Simulation summary

Sc2TiCo2 in C2/c | r²SCAN | heat of formation -0.18 eV per atom
CaAu4Si2 in Cmmm, #65 | r²SCAN | ratio of absorption cross-section to particle volume for a small sphere suspended in water at wavelengths of 400 to 700 nm 20 μm²/μm³ | ratio of absorption cross-section to particle volume for a small sphere suspended in water at wavelengths of 700 to 1350 nm 7.2 μm²/μm³
CaMnSnO4 in Imma | r²SCAN+U | size of the Mn NMR quadrupolar coupling C_Q 42.1 MHz | highest pure quadrupole resonance frequency of manganese 11.9 MHz | principal component of the electric field gradient at the tin site -10.7 ×10²¹ V/m² | η of the EFG at Sn 0.76
CsKPbO3 in C2/c, #15 | r²SCAN | heat of formation -1.38 eV per atom
K3La2YSe6 in C2/m, #12 | r²SCAN+rVV10 | heat of formation -2.08 eV per atom
Cs2HfF6 in P-3m1, #164 | r²SCAN shifted to the HSE06 gap | refractive index at 589 nm (E ⊥ c) 1.52 | c-axis refractive index at 589 nm 1.51
Sc4GaS2 in Cmcm | r²SCAN | G 49.3 GPa | tensile modulus 125 GPa | Poisson's ratio σ 0.27 | ρ_calc 3.80 g/cm³ | bulk modulus under hydrostatic loading 90.5 GPa | A^U 0.68
MnInAlS4 in I-4, #82 | r²SCAN | mean atoms-in-molecules (AIM) charge on Mn 1.23 e | mean atoms-in-molecules (AIM) charge on In 1.35 e | mean atoms-in-molecules (AIM) charge on Al 2.34 e | mean atoms-in-molecules (AIM) charge on S -1.23 e